First-principles data

## CeNI in P4/nmm, No. 129
LDA (VWN) results
calculated energy gap: 1.06 eV

## AlRhPdZn in F-43m
optB88-vdW results
calculated energy gap: 0.00 eV

## Rh2O3(II)-type In₂O₃, uniaxial [010] strain of -1.5%
GW (G₀W₀@PBE) results
calculated energy gap: 1.90 eV
lab value: unstrained In2O3 (cubic bixbyite, Ia-3): band gap 2.9 eV (indirect)

## Cs₂RuBr₆ in Fm3̄m, No. 225
LAK results
calculated energy gap: 0.00 eV